Computed values

compound & space group & case & theory & remark & effective vibrational energy ħΩ of the charge 0 state along the 0/-1 configuration coordinate [meV] & E(q = -1, R$_{eq}$ of q = 0) − E(q = -1, R$_{eq}$ of q = -1) [eV] & Huang-Rhys parameter for charge state -1, from the relaxed geometry of charge state 0 & effective vibrational energy ħΩ of the charge -1 state along the 0/-1 configuration coordinate [meV] & PL band width W(0 K) for electron capture by the 0 state [eV] \\
\hline
zinc-blende InP & F-43m & Ge on P's site, net spin 1 μB at charge 0 and 0 μB at charge -1 & HSE06 & such values missed their lab check & 13 & 0.22 & 12 & 18 & 0.17 \\